Computed values

r²SCAN+rVV10 run on free-standing (001)-cut membrane of rutile-structured TiO2 (P42/mnm) comprising 10 cationic layers, 2×2 surface cell, 84 Å², top and bottom faces each with 2 substitutions of 2 Cl for one O (remark: not checked against measurements; these methods wrongly put other TiO2 phases below rutile) finished: energy with respect to rutile-structured (P42/mnm) bulk and isolated gas-phase HCl and H2O at 0 K = 254.9 meV per cation